DFT results

clean Ru(0001) vs. SiOCH modelled as methylated a-SiO2 with 2.8 Si-CH3/nm² and 1.4 OH/nm², initial uptake of bis(ethylcyclopentadienyl)ruthenium after the inhibitor aniline (100 Pa; a full layer wherever it stays), 10 Pa precursor partial pressure by transition-state theory on optB88-vdW//r²SCAN+rVV10 (no better than guessing on published processes) (remark: r2SCAN+rVV10 missed its lab check on sticking probabilities; first steps on ideal surfaces, not a film's selectivity; one patch of a glass that a learned potential made; the limits are for a further step that takes 1 s or no time; the slab may have a lower form; this approach missed its lab check on selectivity; uptake on Ru(0001) may be too high; uptake on SiOCH is rough) -> lower limit of log10 of the uptake rate on Ru(0001) over that on SiOCH (150 °C) 14.4, upper limit of log10 of the uptake rate on Ru(0001) over that on SiOCH (150 °C) 18.1